First-principles data

* La2Ti2O7 (Cmc21), +3.6% shear strain between [010] and [100]: MACE-MPA-0 (machine-learned potential) energy relative to the unstrained cell 3.358 meV/atom, shear stress 2.317 GPa
* CaGa₄O₇ (C2/c, monoclinic), -1% [001] uniaxial strain: PET-MAD-S 1.6 (machine-learned potential) energy relative to the unstrained cell 0.650 meV/atom, uniaxial stress, positive in tension -1.526 GPa
* ordered Sn₀.₁₂₅Si₀.₈₇₅ (Pm, monoclinic), (001) biaxial strain, ε = -1.5%: PBE energy relative to the unstrained cell 4.602 meV/atom, mean in-plane stress, positive in tension -2.276 GPa
* Fe₃Au₃O₈ (R32, rhombohedral), (0001) biaxial strain, ε = -3%: PBE (remark: doubtful) energy relative to the unstrained cell 10.11 meV/atom